Calculated properties

- MnCo2In3 (space group P4/mmm): SevenNet-l3i5 (machine-learned potential) (remark: doubtful: it relaxed to a cell whose proportions differ from the given one's by over 8%) highest zone-center phonon frequency of the computed cell 200.3 cm-1
- CsRb3Pt2H4 (space group Amm2): BEEF-vdW highest zone-center phonon frequency of the computed cell 1869 cm-1
- TlHTe (space group P-1, no. 2): rVV10 (remark: doubtful: it relaxed to a cell whose proportions differ from the given one's by over 8%) highest zone-center phonon frequency of the computed cell 4206 cm-1
- HfRhCuSi2 (space group F222, no. 22): PET-MAD-S 1.6 (machine-learned potential) highest zone-center phonon frequency of the computed cell 534.2 cm-1
- Cs2KMoBr4F2 (space group I4/mmm, no. 139): HSE highest zone-center phonon frequency of the computed cell 487.9 cm-1
- Cd2ZnSeSTe (space group Imm2): GGA-PBEsol highest zone-center phonon frequency of the computed cell 276.2 cm-1, alloy formation enthalpy from the I-4m2 parent compounds Cd2ZnS2Te and Cd2ZnSe2Te 3.170 meV atom⁻¹
- Ru4As6BiP (space group Cm, no. 8): r²SCAN highest zone-center phonon frequency of the computed cell 341.8 cm-1, alloy formation enthalpy from the Pm parent compounds Ru2As3P and Ru2As3Bi 15.82 meV atom⁻¹
- MgPb4Te4Se (space group C2/m, no. 12): HSE highest zone-center phonon frequency of the computed cell 173.4 cm-1